According to HSE06 on r²SCAN geometries, a Ga atom (bonded to 4 O; to 5 O without the defect; 2.60 Å from the defect) at an O vacancy holding one H (charge -1; as H on metal; the missing O was bonded to 1 In, 2 Ga and 1 Zn; nearest metals Zn at 1.6 Å, In at 2.0 Å, Ga at 2.3 Å, In at 3.2 Å and Ga at 3.4 Å) in amorphous InGaZnO4 of low density (5.24 g/cm³) (remark: such values missed their lab check; a learned potential made the glass; it may ionize in a larger cell; metals trap two of the electrons, and in HSE06 such forms are almost never as stable as charge +1; the sign means little, as η is near 1) has a quadrupole coupling C_Q of ⁷¹Ga of -21.5 MHz.
According to transition-state theory on rev-vdW-DF2//r²SCAN+rVV10, the etch step (*O)3Si(OH) + HF(g) → (*O)2SiF(OH) + *OH (HF breaking the Si-O back bond) on a-SiO₂ slab carrying 1.4 free OH per nm² of surface (at the Si that starts bonded to O at 1.62, O at 1.64, O at 1.64 and O at 1.66 Å, whose 1.64 Å bond breaks, 1.45 nm² cell) (remark: r2SCAN+rVV10 missed its lab check on barriers; one patch of a glass that a learned potential made; one site of one small amorphous model; the surface is metastable, as it has a lower form) has a log10 of the rate of crossing the barrier in s⁻¹ (from the gas at 1 Torr, per free site, 25 °C) of -6.0, a log10 of the rate of crossing the barrier in s⁻¹ (from the gas at 1 Torr, per free site, 250 °C) of -2.6 and a log10 of the rate of crossing the barrier in s⁻¹ (from the gas at 1 Torr, per free site, 600 °C) of -0.8.